Calculated properties

PBEsol at r2SCAN's lattice gives the N(P)–V(P) pair in zinc-blende gallium(III) phosphide in F-43m, no. 216 (charge -1, C1 symmetry, local vibrational mode: the highest of 3) a harmonic wavenumber (64-site cell, one k-point) of 493 cm-1.
HSE predicts that Ga on Zr's site in monoclinic ZrO2 in P21/c (charge +1, spin 1, about C1 symmetry, nucleus: Zr with 7 O at 2.06 to 2.27 Å, 3.72 Å from the atom with the most spin) (remark: a lower, rearranged state exists; the sign means little, as η is near 1) has a quadrupole coupling eQVzz/h of ⁹¹Zr of 37.1 MHz and a field-gradient asymmetry η of 0.95.
LAK on r2SCAN geometries gives an O atom (bonded to 3 Ga at 1.84 to 2.13 Å) in amorphous In-Ga-Zn oxide (In:Ga:Zn = 1:4:1) (defect-free, quenched sample 8) (remark: such values missed their lab check; a learned potential made the glass) a quadrupole coupling C_Q of ¹⁷O of 5.70 MHz.
r2SCAN molecular dynamics gives a recoiling B atom in boron nitride (hexagonal BN structure, bonded to 3 N, 192-atom cell at 0 K, at r2SCAN+rVV10's lattice, kicked about 3° off [-1010], 3° from pointing at a bonded neighbour, on a line that passes 0.1 Å from the N atom 1.4 Å ahead) (remark: not checked against measurements; from the kinematics of one head-on collision with a free atom) a minimum Xe ion energy to give the threshold recoil (for any lasting damage) of 133 eV and a minimum electron energy to give the threshold recoil (for any lasting damage) of 159 keV.